Compound	Case	Method	Remark	Lower end of the Ir–Ir bond-length range [Å]	Longest Ir–Ir bond [Å]	r(Ir_surf–Si_ads) [Å]
Ir(111), with a quarter layer of O in fcc hollows (2×2)	surface Ir atom (bonded to 9 Ir, and to Si of the adsorbate; 1.2 Å below the adsorbate-free surface's top heavy atom) beside intact adsorbed SiH3, coverage 0.98 per nm²	r²SCAN+rVV10	at best metastable, as a reacted form is lower	2.71	2.75	2.39